DFT results

reaction Co(tmeda)Cl2* → Co(CH3N(CH3)CH2CHN(CH3)CH3)Cl2* + H* on Co/Si-terminated CoSi2(110), tmeda: tetramethylethylenediamine | harmonic transition-state theory on r2SCAN+rVV10//rev-vdW-DF2 (remark: the same calculation in rev-vdW-DF2 missed its lab check on barriers; a much lower path may exist; further bonds break past the saddle) | log10 of the forward rate constant in s⁻¹ (200 °C) 4.4 | log10 of the forward rate constant in s⁻¹ (300 °C) 6.2 | log10 of the forward rate constant in s⁻¹ (400 °C) 7.5 | log10 of the backward rate constant in s⁻¹ (300 °C, per site at unit coverages) 4.6 | log10 of the reaction probability per collision from the gas (300 °C) 0.0
SiFCH3* → SiCH3* + F* on Si/Ti-terminated Ti5Si3(0001) | harmonic transition-state theory on RPBE//rev-vdW-DF2 (remark: the program warned about an electronic state; the barrier may be too low, as DFT didn't follow the whole path) | log10 of the forward rate constant in s⁻¹ (200 °C) 11.6 | log10 of the forward rate constant in s⁻¹ (300 °C) 11.8 | log10 of the forward rate constant in s⁻¹ (400 °C) 12.0 | log10 of the backward rate constant in s⁻¹ (300 °C, per site at unit coverages) 5.4
AlI3(ads) → AlI2(ads) + I(ads) on acac-precovered (2.4 nm⁻²) Al/Ni-terminated NiAl(110), 1.64 nm² cell, acac: acetylacetonate | harmonic transition-state theory on rev-vdW-DF2 (remark: this method missed its lab check on clean surfaces' barriers; it may split as it lands; the saddle has no imaginary mode on a rigid slab; DFT didn't follow the whole path; may be too fast, as any rise to the separated fragments isn't counted) | log10 of the forward rate constant in s⁻¹ (200 °C) 11.8 | log10 of the forward rate constant in s⁻¹ (300 °C) 11.8 | log10 of the forward rate constant in s⁻¹ (400 °C) 11.9
RuO* dissociation to Ru* + O* at the Al/Ru-terminated RuAl(110) surface | harmonic transition-state theory on RPBE//rev-vdW-DF2 | log10 of the forward rate constant in s⁻¹ (200 °C) 6.4 | log10 of the forward rate constant in s⁻¹ (300 °C) 7.4 | log10 of the forward rate constant in s⁻¹ (400 °C) 8.1 | log10 of the backward rate constant in s⁻¹ (300 °C, per site at unit coverages) 6.9
H transfer to the surface (SiH4* → SiH3* + H*) on the Si-terminated NiSi2(111) slab with a preadsorbed Ni layer of 13.0 atoms nm⁻², 1.15 nm² cell | harmonic transition-state theory on optB88-vdW//rev-vdW-DF2 (remark: the same calculation in rev-vdW-DF2 missed its lab check on clean surfaces' barriers) | log10 of the forward rate constant in s⁻¹ (200 °C) 12.2 | log10 of the forward rate constant in s⁻¹ (300 °C) 12.4 | log10 of the forward rate constant in s⁻¹ (400 °C) 12.5 | log10 of the backward rate constant in s⁻¹ (300 °C, per site at unit coverages) 10.3 | log10 of the reaction probability per collision from the gas (300 °C) 0.0
reaction Pt(CH2CHCH2)2* → Pt(CH2CHCH2)* + CH2CHCH2* on Si-terminated PtSi(011) (axes b < a < c) precovered with 3.8 CH2CHCH2 per nm², 1.58 nm² cell | harmonic transition-state theory on r2SCAN+rVV10//rev-vdW-DF2 (remark: the same calculation in rev-vdW-DF2 missed its lab check on clean surfaces' barriers; the layer rearranges into a higher form than its reference, and a lower one may exist; no saddle, and the path may rise further; may be too fast, as any rise to the separated fragments isn't counted) | log10 of the forward rate constant in s⁻¹ (200 °C) 8.0 | log10 of the forward rate constant in s⁻¹ (300 °C) 8.9 | log10 of the forward rate constant in s⁻¹ (400 °C) 9.6
formation of Ir* and F* from IrF* on the Ir(111) surface with Si preadsorbed at an areal density of 16.5 nm⁻², 1.03 nm² cell | harmonic transition-state theory on RPBE//rev-vdW-DF2 (remark: the surface itself rearranges; the layer rearranges into a lower form than its reference; the layer has a lower arrangement that the search missed; counts from the reactant's rearranged layer; the top may be too high, as its layer is in a higher form than the reactant's; the layer is metastable) | log10 of the forward rate constant in s⁻¹ (200 °C) 9.1 | log10 of the forward rate constant in s⁻¹ (300 °C) 9.7 | log10 of the forward rate constant in s⁻¹ (400 °C) 10.1
the reaction Ru(PhEt)(chd)* → Ru(PhEt)* + chd* on Ru(10-15) precovered with 5.9 O per nm², 1.69 nm² cell, PhEt: ethylbenzene, chd: 1,3-cyclohexadiene | harmonic transition-state theory on optB88-vdW//rev-vdW-DF2 (remark: the same calculation in rev-vdW-DF2 missed its lab check on clean surfaces' barriers; a bond is so stretched that an adsorbate may be little more than its pieces; the layer rearranges into a higher form than its reference, and a lower one may exist; the barrier may be far too high, as the path may not begin at the reactant's lowest pose; the search may have missed a lower arrangement of the layer; only an estimate, as no saddle converged; may be too fast, as any rise to the separated fragments isn't counted) | log10 of the forward rate constant in s⁻¹ (200 °C) 8.3 | log10 of the forward rate constant in s⁻¹ (300 °C) 9.4 | log10 of the forward rate constant in s⁻¹ (400 °C) 10.2
elementary step MoO(OH)* + H* → MoO* + H2O* on hexagonal MoSi2(10-11) with Si termination | harmonic transition-state theory on r2SCAN+rVV10//rev-vdW-DF2 (remark: the same calculation in rev-vdW-DF2 missed its lab check on barriers; the saddle is only one stage's, and another may be higher; the barrier may be far too high, as the path may not begin at the reactant's lowest pose; DFT didn't follow the whole path) | log10 of the forward rate constant in s⁻¹ (200 °C, per site at unit coverages) -8.6 | log10 of the forward rate constant in s⁻¹ (300 °C, per site at unit coverages) -4.7 | log10 of the forward rate constant in s⁻¹ (400 °C, per site at unit coverages) -2.0 | log10 of the backward rate constant in s⁻¹ (300 °C, per site at unit coverages) 9.2
CH3CH2OH(ads) → CH3CH2O(ads) + H(ads) on MeCp-covered Rh(111) (1.9 MeCp/nm²), 1.57 nm² cell | harmonic transition-state theory on optB88-vdW//rev-vdW-DF2 (remark: the same calculation in rev-vdW-DF2 missed its lab check on clean surfaces' barriers) | log10 of the forward rate constant in s⁻¹ (200 °C) 7.7 | log10 of the forward rate constant in s⁻¹ (300 °C) 8.6 | log10 of the forward rate constant in s⁻¹ (400 °C) 9.2 | log10 of the backward rate constant in s⁻¹ (300 °C, per site at unit coverages) 7.3
dissociation of adsorbed SiH3Cl into adsorbed SiH2Cl and adsorbed H on the Si-terminated (011) surface of IrSi (b < a < c setting) precovered with 10.2 F per nm², 1.57 nm² cell | harmonic transition-state theory on RPBE//rev-vdW-DF2 (remark: the surface itself rearranges; the layer rearranges into a lower form than its reference; an adsorbed state may be short-lived; it may split as it lands; the layer has a lower arrangement that the search missed; the saddle has no imaginary mode on a rigid slab; counts from the reactant's rearranged layer; the top may be too high, as its layer is in a higher form than the reactant's; the search may have missed a lower arrangement of the layer; may include a further rebuilding of the surface; DFT didn't follow the whole path; may be too fast, as any rise to the separated fragments isn't counted; the reactant is unbound in this method, so this means little) | log10 of the forward rate constant in s⁻¹ (200 °C) 7.4 | log10 of the forward rate constant in s⁻¹ (300 °C) 8.1 | log10 of the forward rate constant in s⁻¹ (400 °C) 8.7
dissociation of adsorbed AlI3 into AlI2* and I* on the Al/Co-terminated (110) surface of CoAl at an I precoverage of 3.3 nm⁻², 0.91 nm² cell | harmonic transition-state theory on r2SCAN+rVV10//rev-vdW-DF2 (remark: the same calculation in rev-vdW-DF2 missed its lab check on clean surfaces' barriers; the slab's lower magnetic state isn't used; may be too fast, as any rise to the separated fragments isn't counted) | log10 of the forward rate constant in s⁻¹ (200 °C) 10.1 | log10 of the forward rate constant in s⁻¹ (300 °C) 10.5 | log10 of the forward rate constant in s⁻¹ (400 °C) 10.8 | log10 of the reaction probability per collision from the gas (300 °C, if the layer doesn't block it) 0.0